First-principles data

At the GW (G0W0@PBE) level, LaYAl2O6 (space group R32) shows a theoretical Eg of 6.9 eV.

According to GGA-PBE, antifluorite potassium hexachlororhenate(IV) (remark: not the ground state) has a net magnetic moment μ of 0.3 μ_B/atom.